DFT (PBE) predicts that Al substituting for Sn in SnGeSiN4 in I212121 (1 in 4) has a total magnetization of the cell of 1 Bohr magnetons and a maximum site-projected spin moment of 0.107 Bohr magnetons. PBE+D3(BJ) predicts that a Ta_Sn center (site 2 of 4) in Sn4S5Se3 in P3m1 (with 25% tantalum) (remark: doubtful) has a total magnetization of the cell of 0.469 Bohr magnetons and a maximum site-projected spin moment of 0.299 Bohr magnetons. PBE+D3(BJ) predicts that a Nb_W center in MoWSe4 in P-3m1 (with 16.7% niobium) (remark: doubtful) has a total magnetization of the cell of 0.485 Bohr magnetons and a maximum site-projected spin moment of 0.083 Bohr magnetons. r²SCAN+rVV10 predicts that a Ga_Ni center (site 3 of 3) in Ni3Pd3Rb4S8 in C2 (1 of 6 replaced) has a total magnetization of the cell of 1 Bohr magnetons and a maximum site-projected spin moment of 0.783 Bohr magnetons.